Simulation summary

Formula & Space group & System & Method & Result \\
\hline
FeCr2S4 (iron chromium sulfide) & #12 & under 6 GPa & r2SCAN meta-GGA & mean density of states in a window of roughly ±0.2 eV centred on EF 0.536 states/eV per atom \\
hexagonal BaBr2 & P-62m & - & revPBE0 & calculated electronic band gap 5.81 eV \\
K3Cd2Cl7 & #139 & keeping the Rb3Cd2Cl7 lattice & HSE06 hybrid DFT & mean NN distance 2.807 Å; average K-site bond length (first coordination sphere) 3.612 Å \\
ordered Sn3.5Si2.5C & #160 & - & r2SCAN meta-GGA & atomic volume 23.3 Å³ per atom \\
Ba2CuO3 & #71 & ε_[001] = +0.5%, uniaxial & r2SCAN+rVV10 & mean density of states in a window of roughly ±0.2 eV centred on EF 0.114 states/eV per atom; E(ε) − E(0) 0.170 meV/atom; uniaxial stress σ (positive in tension) 0.658 GPa \\
TiZn2Ge & #123 & - & DFT (PBEsol) & bulk elastic modulus 119 GPa \\
Cs2Cu2Cl2IBr & Amm2 & - & DFT (PBEsol) & calculated electronic band gap 1.73 eV \\
HfZr3Sn2N2 & #156 & - & DFT (PBEsol) & mean density of states in a window of roughly ±0.2 eV centred on EF 0.413 states/eV per atom; Voigt–Reuss–Hill shear modulus 78.77 GPa; modulus of elasticity (Hill average) 201.9 GPa; elastic stiffness c11 237.2 GPa; elastic stiffness c12 101.1 GPa; elastic stiffness c13 111.7 GPa \\